Compound, Symmetry, Case, Method, Remark, Energy of formation [eV]
AgAlSnTe4, I-4, "neutral Ag-on-Al antisite, 35-atom cell, from the pure elements", r2SCAN meta-GGA, doubtful: it includes the strain energy of another functional's geometry, 2.14
CaCoMnGe2, I-4m2, "neutral Co vacancy, 25-atom cell, from the pure elements", r2SCAN+rVV10, "doubtful: the cells may be in different spin or electronic states, so their differences needn't come from the stated change", 1.62
orthorhombic Al₉WNbTa, Fmm2, "W_Al⁰ defect (next to 8 Al, 2 Nb and 2 Ta), 36-atom supercell, referenced to the pure elements", r2SCAN meta-GGA, -, 1.85
orthorhombic CrTi₃N₄, Pmmm, "V_Ti⁰ defect (site 1 of 2), 32-atom supercell, referenced to the pure elements", DFT (PBEsol), -, 3.87
AlPSiS, -, "neutral Si-on-Al antisite in a sheet, 48-atom cell, from the pure elements", HSE06 hybrid DFT, doubtful: it includes the strain energy of another functional's geometry, 2.95
Al3B2P3As2, R3m, "neutral As-on-Al antisite (next to 3 As and 1 P), 70-atom cell, from the pure elements", r2SCAN+D3(BJ), doubtful: it includes the strain energy of another functional's geometry, 2.41
WSTe, P-6m2, "neutral W vacancy (next to 6 S), 24-atom cell, from the pure elements", SevenNet-0+D3(BJ) (machine-learned potential), -, 3.30
monoclinic RhAgF₅, C2/c, "V_F⁰ defect (site 1 of 3), 28-atom supercell, referenced to the pure elements", r2SCAN meta-GGA, -, 3.28
CsK3Au2Sb2, Pm, "neutral K interstitial, 32-atom cell, from the pure elements", AM05, doubtful: it includes the strain energy of another functional's geometry, 1.21
triclinic Al₃Ga₃PAs₅, P1, "Alᵢ⁰ defect, 24-atom supercell, referenced to the pure elements", MS2, doubtful: it includes the strain energy of another functional's geometry, 2.56
trigonal RuI₃, P3̄1m, "I_Ru⁰ defect, I-rich environment, 24 atoms per supercell", PET-OMat-S (machine-learned potential), doubtful: it includes the strain energy of another functional's geometry, 0.84
SrCa5Zn6, C2/m, "neutral Ca vacancy (site 3 of 3), 36-atom cell, from the pure elements", DFT (PBEsol), -, 1.71
monoclinic InNaP, C2/m, "V_Na⁰ defect, 36-atom supercell, referenced to the pure elements", PET-OMat-S (machine-learned potential), -, 1.04
tetragonal SnAgPd₂, P4/mmm, "Pd_Sn⁰ defect, 32-atom supercell, referenced to the pure elements", DFT (PBEsol), -, 0.52
Ca8AuBi5, I-4, "neutral Ca vacancy (site 1 of 2), 28-atom cell, from the pure elements", r2SCAN meta-GGA, doubtful: it includes the strain energy of another functional's geometry, 2.81
La2ScTe2S2, I4/mmm, "neutral Te-on-S antisite, 35-atom cell, from the pure elements", r2SCAN meta-GGA, -, 2.61